Simulation summary

Task: estimate the rigid-ion Morse (force field) result for orthorhombic SnSiO$_4$ [Fmmm].
Answer: shear modulus (VRH average) 15.94 GPa, Hill Young's modulus E$_H$ 45.11 GPa, ν (Hill average) 0.415, polycrystalline P-wave velocity 6.625 km s⁻¹, aggregate shear-wave velocity V$_S$ 2.523 km s⁻¹ and elastic-constant Debye temperature T$_D$ 298.3 K

Q: What does PET-OMat-S (machine-learned potential) give for tetragonal TaAlBa$_2$Se$_6$ [P4/mmm]?
A: The shear modulus (VRH average) is 30.40 GPa, the Hill Young's modulus E$_H$ is 77.38 GPa, the elastic modulus C$_{11}$ is 113.1 GPa, the elastic modulus C$_{12}$ is 33.56 GPa, the elastic modulus C$_{13}$ is 35.39 GPa and the elastic modulus C$_{33}$ is 81.27 GPa.

Q: What does MACE-MPA-0 (machine-learned potential) give for orthorhombic Ga$_3$P$_2$As [Imm2] (on the lattice of In3P2As)?
A: The shear modulus (VRH average) is 28.28 GPa, the Hill Young's modulus E$_H$ is 55.66 GPa, the ν (Hill average) is -0.016, the polycrystalline P-wave velocity is 4.004 km s⁻¹, the aggregate shear-wave velocity V$_S$ is 2.853 km s⁻¹ and the elastic-constant Debye temperature T$_D$ is 304.5 K.

Q: What does CHGNet 0.3.0 (machine-learned potential) give for hcp Cd?
A: The shear modulus (VRH average) is 4.17 GPa, the Hill Young's modulus E$_H$ is 12.08 GPa, the elastic modulus C$_{11}$ is 49.21 GPa, the elastic modulus C$_{12}$ is 42.42 GPa, the elastic modulus C$_{13}$ is 30.75 GPa and the elastic modulus C$_{33}$ is 47.62 GPa.
When Cd (P63/mmc) is measured, the shear modulus is 24.8 GPa (hcp), the Young's modulus is 49.9 GPa (polycrystal, 291 K, cast, static or longitudinal vibrations), the C11 is 121 GPa (hexagonal, single crystal, 293 K, isothermal), the C12 is 40 GPa (hexagonal, single crystal, 298 K, adiabatic), the C13 is 40.5 GPa (single crystal, 298 K, adiabatic) and the C33 is 50.85 GPa (hcp, single crystal, 300 K, adiabatic).